Simulation summary

Within DFT (PBEsol), VAu (P4/nmm, No. 129) (remark: without LO-TO splitting) is found to have an ω_max(Γ) of 217 1/cm.
Within r2SCAN meta-GGA, W₅Mo₄ (C2/m, No. 12) (remark: without LO-TO splitting) is found to have an ω_max(Γ) of 270 1/cm.
Ba₂Tl₂O₅ (Ima2, No. 46) (+1.2% (001) biaxial strain) was studied in PET-MAD-S 1.6 (machine-learned potential) (remark: without LO-TO splitting), where its ω_max(Γ) equals 611 1/cm.
Within DFT (PBEsol), NaZr₂BiTe₂ (R3̄m, No. 166) (remark: without LO-TO splitting) is found to have an ω_max(Γ) of 196 1/cm.
Cd₃Be₂SeTe₄ (I4̄m2, No. 119) was studied in DFT (PBEsol) (remark: without LO-TO splitting), where its ω_max(Γ) equals 452 1/cm.
Within r2SCAN meta-GGA, L12 Pt₃Al (-2.25% strain along [111], no Poisson relaxation) (remark: without LO-TO splitting) is found to have an ω_max(Γ) of 237 1/cm.
Sn₂TiSiO₆ (R3, No. 146) was studied in rVV10 (remark: without LO-TO splitting), where its ω_max(Γ) equals 689 1/cm.
Within SevenNet-0 (machine-learned potential), BaMnP (P4/nmm, No. 129) (remark: without LO-TO splitting) is found to have an ω_max(Γ) of 321 1/cm.